DFT results

Task: estimate the DFT (r2SCAN) result for TiZr2Si2 (space group P4/mbm).
Answer: net moment 0.0 μB per atom

Task: estimate the DFT (r2SCAN) result for Eu2CN2F2 (space group P-3m1).
Answer: site moments (Eu) 6.74 μB